Calculated properties

compound; case; method; remark; thermochemical threshold energy at 0 K [eV]
gas-phase dissociative ionization e⁻ + Ni(dmae)2 → Ni(dmae) + dmae⁺ (rearranged) + 2 e⁻; dmae: 2-dimethylaminoethoxo; PBE0-D3(BJ)//ωB97X-D3(BJ); not checked against measurements; 9.09